Sc2InSe (P4/nmm) was studied in r²SCAN, where its crystallographic density D_x equals 5.27 g/cm3, its signed distance to the hull of all other phases (positive above) equals 186 meV per atom, its cohesive energy per atom equals 4.25 eV/atom and its DOS at E_F equals 0.67 per eV per atom.
YBi2O4Cl (P4/mmm) was studied in r²SCAN, where its crystallographic density D_x equals 7.52 g/cm3, its signed distance to the hull of all other phases (positive above) equals -78 meV per atom and its cohesive energy per atom equals 4.90 eV/atom.
Within r²SCAN, Nb8BC7 (Fm-3m, no. 225) (non-spin-polarized) is found to have a crystallographic density D_x of 7.65 g/cm3, a cohesive energy per atom of 7.57 eV/atom and a DOS at E_F of 0.348 per eV per atom.
MoSi2-type Au2Al (I4/mmm) was studied in r²SCAN+rVV10, where its crystallographic density D_x equals 14.39 g/cm3, its cohesive energy per atom equals 4.09 eV/atom and its DOS at E_F equals 0.22 per eV per atom.